{"formula": "diamond cubic silicon", "sg": "Fd-3m", "case": "(Se(Si) + V(Si)) complex, charge -1, spin 1/2, about Cs symmetry, nucleus: Si with 4 Si at 2.37 to 2.43 Å, 2.43 Å from the atom with the most spin, mean of 2 alike", "xc": "DD-PBE0 on HSE06 geometries", "remark": "sensitive to the k-mesh", "net spin on the atom (in its Voronoi cell) [electrons]": 0.062}
{"formula": "4H-silicon carbide", "case": "(Cl(C) + O(i)) complex, 4H polytype, charge 0, spin 1/2, on the quasi-cubic site of C, about Cs symmetry, nucleus: Si with 4 C at 1.87 to 1.90 Å and 1 Si at 2.59 Å, 2.59 Å from the atom with the most spin, mean of 2 alike", "xc": "r2SCAN on HSE06 geometries", "net spin on the atom (in its Voronoi cell) [electrons]": 0.058}
{"formula": "monoclinic hafnia", "case": "point defect Cr(Hf), charge -1, spin 3/2, about C1 symmetry, nucleus: Hf with 7 O at 2.04 to 2.24 Å, 3.09 Å from the atom with the most spin", "xc": "r2SCAN on HSE06 geometries", "net spin on the atom (in its Voronoi cell) [electrons]": 0.003}